DFT results

Q: What does r2SCAN give for intermetallic Sc₂CoCuSn₂ (P3m1)?
A: The volumetric mass density is 6.60 g/cm³, the energy above the convex hull of competing phases is 41 meV/atom, the cohesion energy is 4.37 eV per atom and the electronic density of states at the Fermi level N(EF) is 0.46 per eV per atom.

Q: What does r²SCAN+rVV10 give for NiSi32 (I-43m) (no spin)?
A: The volumetric mass density is 2.47 g/cm³ and the cohesion energy is 4.79 eV per atom.

Q: What does r2SCAN give for intermetallic Hf₃MoZn₂ (Cmmm)?
A: The volumetric mass density is 11.69 g/cm³, the energy above the convex hull of competing phases is 5 meV/atom, the cohesion energy is 4.83 eV per atom and the electronic density of states at the Fermi level N(EF) is 0.76 per eV per atom.

Q: What does r2SCAN give for VNiB (Pnma)?
A: The volumetric mass density is 7.09 g/cm³, the energy above the convex hull of competing phases is 37 meV/atom, the cohesion energy is 5.75 eV per atom and the electronic density of states at the Fermi level N(EF) is 0.19 per eV per atom.

Task: estimate the r2SCAN result for Ga₅As₃Te₃ (Pmm2).
Answer: volumetric mass density 5.43 g/cm³, energy above the convex hull of competing phases 19 meV/atom, cohesion energy 3.10 eV per atom and electronic density of states at the Fermi level N(EF) 0.01 per eV per atom

Q: What does r²SCAN+U give for the lanthanum nickel iridium oxide La₂NiIrO₆ (P2₁/c)?
A: The volumetric mass density is 8.34 g/cm³ and the energy above the convex hull of competing phases is -4 meV/atom.

Q: What does r²SCAN+rVV10 give for the potassium palladium telluride K₂Pd₃Te₄ (Fmmm)?
A: The volumetric mass density is 5.75 g/cm³, the energy above the convex hull of competing phases is 7 meV/atom and the cohesion energy is 3.47 eV per atom.

Task: estimate the r2SCAN result for intermetallic HfTaNb (P4/nmm).
Answer: volumetric mass density 12.89 g/cm³, energy above the convex hull of competing phases 70 meV/atom, cohesion energy 6.85 eV per atom and electronic density of states at the Fermi level N(EF) 1.50 per eV per atom